gas-phase formation of TaBrI$_{4}$ and HI from TaI$_{5}$ and HBr by protonolysis | CCSD(T)//ωB97X-D3(BJ) (remark: the same calculation in ωB97M-V missed its lab check on transition metals' reaction enthalpies) | enthalpy of reaction at 298 K -9.8 kJ mol⁻¹
Si on Ga's site with added H near the interface of Al2O3 on GaN(0001), 0.9 Å from the Al$_{2}$O$_{3}$/Ga-face GaN(0001) interface (interface 1), on the GaN side | TASK (remark: one site in one model; one charge is only metastable; the passivant doesn't stay bonded at the defect; the same calculation in HSE06 missed its lab check) | E(+2/+1) − E$_{V}$, with E$_{V}$ of GaN 3.84 eV
gaseous Al(acac)3, corresponding to the crystal of space group P21/c with a primitive cell of 12 formula units | rev-vdW-DF2 | electric dipole moment 0.01 D | mean Al-O bond length 1.895 angstrom
Ge(100) slab with S surface coverage of 9.4 atoms per square nanometre, built from the bare p(2×2) surface with buckled dimers, removal of one surface atom as GeS(g), A = 1.28 nm² per surface cell | rev-vdW-DF2//r2SCAN+rVV10 (remark: not checked against measurements; a rebuilt layer, which a real surface needn't reach; an upper bound) | E$_{rem}$, lowest value among the sites found, any ligands sourced from the surface 2.45 eV
Nb$_{2}$N (niobium subnitride) in P$\bar{3}$1m, no. 162, substitutional Rh on the N site, most stable of the symmetry-inequivalent sites, chemical-potential limits from the pure elements or the onset of spontaneous vacancies, other compounds neglected | PBEsol on r2SCAN geometries (remark: not checked against measurements) | dissolution energy of Rh from bulk Rh (Nb-rich) 3.60 eV | dissolution energy of Rh from bulk Rh (N-rich) 6.82 eV
amorphous In-Zn oxide (In:Zn = 1:5), O atom (bonded to 2 In and 2 Zn at 1.88 to 2.30 Å), defect-free, quenched sample 3 | LAK on r2SCAN geometries (remark: such values missed their lab check; a learned potential made the glass) | ¹⁷O quadrupolar coupling constant C_Q -2.02 MHz
amorphous SiO2 with 4.1 OH per nm², band of the bend of OH bonded to Si (mixed with the motion of the slab's own bonds; Si-O stretch of OH bonded to Si; the 2nd highest in wavenumber of 3 such; one mode per cell) at the reacting site before the step O-H* + Si(nPr)(OMe)3 → O-Si(OMe)3* + C3H8, 1.5 nm² cell | DFT (PBEsol) (remark: such values missed their lab check in r2SCAN+rVV10; one small patch, and a learned potential made the glass; less sure, as it couples to atoms that were held) | harmonic frequency 853 cm-1
HfZrO4 in Pc, W on Hf's site next to a vacancy of O, polar orthorhombic phase, Hf and Zr in alternate (001) planes, charge +1, spin 1/2, on the O site with 2 Hf and 2 Zr at a mean 2.19 Å, about C1 symmetry, nucleus: Zr with 6 O at 2.03 to 2.34 Å, 3.35 Å from the atom with the most spin | r2SCAN on HSE06 geometries (remark: hardly checked against measurements for such a metal; the isotropic part lacks core polarization; in a test radical the isotropic part was over 25% off the all-electron value) | axial hyperfine parameter b of ⁹¹Zr (defined by A∥ = a + 2b) 0.92 MHz
BH$_{3}$* → BH$_{2}$* + H* on Rh(111) already carrying 11.9 × 10¹⁴ F adatoms/cm², lateral cell area: 1.01 nm² | optB88-vdW//rev-vdW-DF2 (remark: the same calculation in rev-vdW-DF2 missed its lab check on clean surfaces' barriers) | forward activation barrier from the adsorbed reactant 0.37 eV | E$_{TS}$ − E(separately adsorbed products) 0.14 eV | ΔE$_{a}$,app (covered − clean), with gas-phase reference states 1.85 eV
zinc-blende GaAs in F-43m, C on As's site next to a vacancy of Ga, net spin 2 μB at charge -2 and 1 μB at charge -3 | HSE06 hybrid DFT (remark: the pair isn't bound at some charges; such values missed their lab check) | emission linewidth at 0 K for electron capture by the -2 charge state 0.15 eV | 0 K emission peak width (FWHM) for capture of a VBM hole by the -3 charge state 0.08 eV
2H-aluminium nitride, substitutional Ca on the Al site complexed with a N vacancy defect, charge -1, spin 1/2, about C1 symmetry, nucleus: Al with 3 N at 1.88 to 1.94 Å, 3.17 Å from the atom with the most spin | PBEsol on HSE06 geometries | net unpaired spin inside the atomic Voronoi polyhedron 0.122 electrons
pre-reaction complex of the gas-phase protolysis Ti(NH$_{2}$)I$_{3}$ + NH$_{3}$ → Ti(NH$_{2}$)$_{2}$I$_{2}$ + HI, 2S+1 = 1 | PW6B95-D3(BJ)//ωB97X-D3(BJ) (remark: not checked against measurements) | ΔH(298 K) relative to separated reactants -67.2 kJ mol⁻¹
Hf$_{0.25}$Zr$_{0.75}$O$_{2}$ with the monoclinic P21/c structure, Sr acceptors on 6.25% of the cation sublattice, O-site vacancies (3.12%) providing charge compensation, no applied stress, one SQS realization with cell contents Zr$_{23}$Hf$_{7}$Sr$_{2}$O$_{62}$ | DFT-LDA (remark: not checked against measurements) | energy relative to the polar orthorhombic Pca2_1 phase -18.2 meV per formula unit
fluorinated m-HfO$_{2}$($\bar{1}$11) with 18.3 F/nm², ligand transfer F* + AlCl(CH3)2 → Cl* + AlF(CH3)2, which hands Cl to a top Hf atom (originally bonded to 5 F and 3 O), A = 1.31 nm² per surface cell | rev-vdW-DF2//r2SCAN+rVV10 (remark: not checked against measurements; the ligand ends on another atom; the starting site has a lower form; the surface is metastable, as it has a lower form) | reaction energy from the strongest-bound state located to the separated products 1.46 eV
zircon-type ZrSiO$_{4}$, substitutional Y on the Zr site, total spin moment of 2 μB in the +1 charge state and 1 μB in the 0 charge state | HSE06 hybrid DFT (remark: from an extrapolated curve; such values missed their lab check) | relaxation energy in charge state +1, from the equilibrium geometry of charge state 0 0.82 eV | HR factor, q = +1, starting at the q = 0 geometry 19
MoC in P-6m2, Zn migration by the vacancy mechanism, on Mo's site, paired with a vacancy of Mo | r2SCAN meta-GGA | Bader charge of Zn in the lowest-energy configuration 0.52 e | m_Zn, lowest-energy state 0 Bohr magnetons | ΔV$_{rel}$ (ground state) -4.0 Å^3 | minimum Zn-C distance in the ground state 2.21 angstrom | minimum Zn-Mo distance in the ground state 2.78 angstrom